DFT results

Q: What does PBEsol give for a (010)-oriented In4HgTe3 surface [P2/c, monoclinic] (8.7-Å-thick slab)?
A: The surface energy σ is 0.4 J/m².